1. diamond cubic Si (Fd-3m), interstitial vanadium (V, which isn't a vacancy), charge +1, spin 2, about D2d symmetry: DD-PBE0 on HSE06 geometries (remark: the ground state is unsure) net spin on all the Si atoms 1.52 electrons, net spin on all the V atoms 2.48 electrons